| formula | case | method | remark | minimum segregation energy over all sites, relative to a substitutional site in bulk CuAl2 (negative if bound) [eV] |
|---|---|---|---|---|
| W_Al at the (101)[010] symmetric tilt grain boundary in θ-CuAl2 | areal solute density 1/0.92 nm⁻² | PBEsol | not checked against measurements; a lower structure of the clean boundary exists | -0.14 |